Computed values

revPBE predicts that TaNbB₄ (space group No. 71) (remark: doubtful: it includes the strain energy of another functional's geometry) has an energy of mixing from TaB2 and NbB2 in the P6/mmm structure of -5.317 meV/atom.